Simulation summary

Formula & Space group & System & Method & Remark & Result \\
\hline
amorphous In-Ga-Zn-O (In:Ga:Zn = 3:2:1) & - & O atom (bonded to 1 In, 1 Ga and 1 Zn; 3.23 Å from the defect) at an O vacancy (charge 0; the missing O was bonded to 2 In and 2 Ga; nearest metals Ga at 1.7 Å, Ga at 1.8 Å, In at 2.0 Å, In at 2.4 Å and In at 3.5 Å) & LAK on r2SCAN geometries & such values missed their lab check; a learned potential made the glass; includes a lasting rearrangement of the glass & oxygen-17 quadrupolar coupling C_Q 4.41 MHz \\
NbB2 (niobium diboride) & No. 191 & Be replacing Nb (Be(Nb)) & RPBE on r2SCAN geometries & not checked against measurements & defect formation energy of dissolved Be, chemical potentials fixed by bulk Be and bulk Nb 2.33 eV \\
TiN(111), with a full layer of NH in the places of the next N & - & reaction N-H* + TiF4 → N-TiF3* + HF (first ligand exchange), 0.93 nm² cell & rev-vdW-DF2//r2SCAN+rVV10 & r2SCAN+rVV10 missed its lab check on barriers; a higher saddle may lie on the way; the saddle covers only a later part of the step & activation energy from the start of the reaction path 0.60 eV; apparent barrier referenced to separated reactants -0.40 eV; energetic span δE, max(E_j − E_i) with state j after state i, desorption included 0.77 eV \\
HfZrO4 & Pc & Mn on Hf's site, polar orthorhombic phase, Hf and Zr in alternate (001) planes, charge -1, spin 2, about C1 symmetry, nucleus: O with 1 Hf at 2.04 Å and 2 Zr at 2.04 to 2.14 Å, 2.71 Å from the atom with the most spin & PBEsol on HSE06 geometries & - & isotropic ¹⁷O hyperfine constant A_iso -3.17 MHz; ¹⁷O anisotropic HFCC A_aniso (A∥ = A_iso + 2A_aniso) -0.95 MHz; ¹⁷O NQCC 0.88 MHz; spin density integrated over the atom's Voronoi cell 0.019 electrons \\
m-zirconia & - & Cl–Ga defect pair (Cl(O)–Ga(Zr)), in its lowest form at each charge & HSE06 & not checked against measurements & relaxation volume in charge state 0 6.6 Å3; dE_f/dε for biaxial strain in the (001) plane, tension positive, q = 0 -33 meV/%; strain derivative of the defect formation energy under uniaxial tension along [100], charge state 0 -27 meV/% \\
amorphous InGaZnO4 with 6.9 OH per nm² & - & C atom (in C4H13N2OZr; bonded to 3 H and N; one of 4 alike) of the adsorbed product of the step O-Zr(NMe2)3* + H2O → O-Zr(NMe2)2(OH)* + HNMe2 (earlier: Zr(NMe2)4 binds at O-H and loses NMe2 as HNMe2), coverage 0.86 per nm² & HSE06 ΔSCF on r2SCAN+rVV10 geometries & not checked against measurements; one small patch, and a learned potential made the glass; the surface is metastable, as it has a lower form; the product may have lower forms & C 1s core-level binding-energy shift relative to C bonded to 3 H and N in gaseous Zr(NMe2)4, averaged over 8 such atoms -0.28 eV \\
amorphous gallium zinc oxide with an atomic Ga:Zn ratio of 1:5 & - & Zn atom (bonded to 4 O; to 3 O without the defect; 3.34 Å from the defect) at interstitial H (charge +1; as a hydroxyl; nearest metals Zn at 2.4 Å, Zn at 2.4 Å, Zn at 2.5 Å, Zn at 2.5 Å and Zn at 2.7 Å) & r2SCAN & such values missed their lab check; a learned potential made the glass; the sign means little, as η is near 1 & zinc-67 quadrupolar coupling C_Q -35.2 MHz; η_Q 0.90 \\
CH3CNHCH3 adsorbed on Co/Si-terminated CoSi2(110) & - & - & RPBE//rev-vdW-DF2 & the same calculation in rev-vdW-DF2 missed its lab check & E_form (ref. CH4(g), NH3(g), H2(g)) 3.60 eV \\
amorphous In-Ga-Zn oxide (In:Ga:Zn = 2:3:1) & - & Ga atom (neighbours O at 1.87, 1.92, 2.02 and 2.12 Å; H at 1.63 Å; nearest metal In at 3.02 Å; 1.63 Å from the defect) at an O vacancy holding one H (charge +1; as H on metal; the missing O was bonded to 1 In and 2 Ga; nearest metals Ga at 1.6 Å, In at 2.5 Å, Ga at 2.8 Å, Ga at 2.8 Å and In at 3.2 Å) & HSE06 on r2SCAN geometries & such values missed their lab check; a learned potential made the glass; includes a lasting rearrangement of the glass & nuclear quadrupole coupling constant C_Q of ⁷¹Ga -27.5 MHz; η_Q 0.64 \\
α-cristobalite SiO2(101) with 4.9 Q3 silanols per nm² & - & etch step H(g) → H (on its neighbour O), with none of the surface's bonds parted, though O-Si is stretched to 2.3 Å (the first reaction of H• near the Si-O back bond of (*O)2(*S)SiF; S in place of one of the site's O neighbours), 1.63 nm² cell & transition-state theory on r2SCAN+rVV10 & this method missed its lab check on barriers; another bond may react more easily; semilocal DFT tends to lower or remove radicals' barriers & log10 r (r in s⁻¹ per free site) from the gas phase at 1 Torr, 25 °C -18.8; log10 r (r in s⁻¹ per free site) from the gas phase at 1 Torr, 250 °C -8.6; log10 r (r in s⁻¹ per free site) from the gas phase at 1 Torr, 600 °C -3.1 \\
bare tetragonal SrTiO3(001), TiO2-ended & - & etch step *TiCl + HCl(g) → *TiCl-Cl + H (on 1 O) (HCl splitting its H-Cl bond; once the site has reacted with 1 HCl), 1.21 nm² cell & ωB97M-V//r2SCAN+rVV10 & not checked against measurements & E_ads before reaction (negative = bound) -0.76 eV \\
cubic yttrium oxide & No. 206 & Zn replacing Y (Zn(Y)), charge -2, spin 1/2, on the Y site with 6 O at a mean 2.28 Å, about C1 symmetry, nucleus: O with 1 Zn at 2.00 Å and 3 Y at 2.24 to 2.29 Å, 2.0 Å from the atom with the most spin & DD-PBE0 on HSE06 geometries & this charge is never the stable one & isotropic ¹⁷O hyperfine constant A_iso -40.7 MHz; ¹⁷O anisotropic HFCC A_aniso (A∥ = A_iso + 2A_aniso) -6.87 MHz; ¹⁷O NQCC -2.54 MHz; spin density integrated over the atom's Voronoi cell 0.050 electrons \\
monoclinic hafnium oxide & No. 14 & C–Mg defect pair (C(O)–Mg(Hf)), charge 0, spin 1, on the O site with 3 Hf at a mean 2.08 Å, about C1 symmetry, nucleus: Hf with 6 O at 2.09 to 2.18 Å and 1 C at 2.34 Å, 2.34 Å from the atom with the most spin & DD-PBE0 on HSE06 geometries & the ground state is unsure & spin density integrated over the atom's Voronoi cell 0.082 electrons \\
α-germanium & - & Nb on a lattice site (Nb(Ge)), in its lowest form at each charge & r2SCAN & one charge would lose its carrier to a band & acceptor ionization energy (0/-) -0.02 eV; shift per unit pressure of the (0/-1) defect level measured from the valence band edge, E_T − E_V 3 meV/GPa; pressure dependence of the (0/-1) level depth below E_C, d(E_C − E_T)/dP 43 meV/GPa \\
amorphous In-Ga-Zn-O (In:Ga:Zn = 1:1:2) & - & O atom (bonded to 1 In, 1 Ga and 1 Zn; 3.56 Å from the defect) at an O vacancy with one H 3.1 Å away (charge -1; as H on metal; the missing O was bonded to 2 Ga and 1 Zn; the metals nearest to the vacant site are In at 1.8 Å, Zn at 2.1 Å, Ga at 2.7 Å, In at 3.0 Å and Ga at 3.1 Å) & r2SCAN & such values missed their lab check; a learned potential made the glass; it may ionize in a larger cell; metals trap two of the electrons, and in HSE06 such forms are almost never as stable as charge +1 & oxygen-17 quadrupolar coupling C_Q 4.81 MHz; η_Q 0.46 \\
PtAl & No. 198 & isolated 0.73 nm thick (100) slab, 6 atomic layers, both faces Al/Pt-terminated and cut 0.92 Å above the next Al/Pt layer, with 4.2 Cl atoms/nm² adsorbed in an ordered layer on the top face, 300 K, current along the more conductive in-plane <100> axis & r2SCAN & not checked against measurements & ballistic conductance normalised to width 3.58 G₀/nm; specific ballistic conductance G_b/A 0.379 ×10¹⁵ S/m²; ballistic conductance per unit area relative to bulk 1.87; electrical conductivity normalized to the bulk value for the same constant relaxation time 1.71; G_bal/G_bal,clean along the same crystal direction 0.814 \\